First-principles data

| Compound | System | Theory | Average QTAIM atomic charge of B [e] | Average QTAIM atomic charge of Hf [e] | Average QTAIM atomic charge of Zr [e] | Average QTAIM atomic charge of O [e] |
|---|---|---|---|---|---|---|
| polar orthorhombic (Pca21) Hf0.5Zr0.5O2 with B on 12.5% of the cation sites and compensating vacancies on 3.12% of the O sites | stress-free, one quasi-random Hf14Zr14B4O62 cell | r2SCAN+rVV10 | 2.42 | 2.73 | 2.68 | -1.38 |